DFT results

## tetragonal Bi2OTe2 in #129
GW (G₀W₀@PBE) results
computed minimum vertical band gap: 1.135 eV

## trigonal Al2O6ScY in #164
GW (G₀W₀@PBE) results
computed minimum vertical band gap: 6.144 eV

## rhombohedral InO4ScZn in #160, uniaxial [11-20] strain of +1%
PBEsol results
computed minimum vertical band gap: 1.796 eV

## lonsdaleite (C), under 6 GPa pressure
GFN1-xTB (tight binding) results
computed minimum vertical band gap: 5.756 eV
observed: C (diamond, Fd-3m) at ambient pressure: smallest direct gap = 7.02 eV (single crystal, 295 K, reflectance)